Simulation summary

Formula & Symmetry & Method & Result \\
\hline
K2NiTiS4 & C2/c & r2SCAN+rVV10 & E(VB) − E(VB−1) in the spin channel of the valence-band maximum 0.00 eV \\
O4 Pa1 U1 & I4$_{1}$/amd & r2SCAN+U & ⟨q$_{Bader}$⟩(Pa) 2.87 e; ⟨q$_{Bader}$⟩(U) 2.40 e; ⟨q$_{Bader}$⟩(O) -1.32 e \\
CH5N5O & Fdd2 & r2SCAN+rVV10 shifted to the HSE06 gap & index of refraction along a at a wavelength of 589 nm 1.70; n (E ∥ b, λ = 589 nm) 1.78; index of refraction along c at a wavelength of 589 nm 1.57 \\
Al3 La1 Pd1 & Pnma & r2SCAN & Fermi-level density of states 0.37 per eV per atom \\